Simulation summary

triclinic Br₅CsLiNp in P1̄, #2; r²SCAN+rVV10; closest Li–Br contact distance: 2.49 Å; closest Np–Br contact distance: 2.84 Å; closest Cs–Br contact distance: 3.66 Å
tetragonal Au₂Bi₄LaY in P4mm, #99; r²SCAN+rVV10; DOS at the Fermi level: 0.37 per eV per atom